DFT results

formula, space group, method, formation energy [eV/atom]
monoclinic C10H8Cl2HgN2S2, C2/c, r²SCAN+rVV10, -0.1
ZnGa5Al4, C2/m, r²SCAN, 0.1